Crystal & Symmetry & Theory & Result \\
\hline
NiPtCuSn & Pmmm, #47 & r2SCAN meta-GGA & E$_{form}$ -0.22 eV atom⁻¹ \\
TiNb$_{14}$Pt & Cmmm, #65 & r2SCAN meta-GGA & number of electrons in occupied 3d states per Ti atom 2.8; band center ε_3d − E$_F$ of occupied Ti states -1.28 eV; number of electrons in occupied 4d states per Nb atom 4.2; band center ε_4d − E$_F$ of occupied Nb states -1.74 eV; number of electrons in occupied 5d states per Pt atom 8.7; band center ε_5d − E$_F$ of occupied Pt states -4.27 eV \\
CaAgAsO$_4$ & Cmcm, #63 & r2SCAN meta-GGA & DOS effective mass m$_d$* of the conduction band 0.39 mₑ; N$_c$ at 300 K 6.1e+18 cm⁻³; energy separation to the next conduction band 2.81 eV; m$_h$ 1.7 mₑ; valence band DOS mass 4.1 mₑ; effective density of states in the valence band at 300 K 2.1e+20 cm⁻³ \\
SrTiOsO$_6$ & C2, #5 & r2SCAN meta-GGA & atomic volume 13.8 Å3/atom \\